First-principles data

When a (101̄0)-oriented surface of hexagonal NbMnAs (P6̄2m) (film thickness 11.1 Å) is calculated with DFT-r2SCAN (remark: not the ground state; doubtful), the work function is 4.06 eV.

When a (110) surface slab of MgYPdAu (ca. 12 Å thick) is calculated with WC, the work function is 3.05 eV.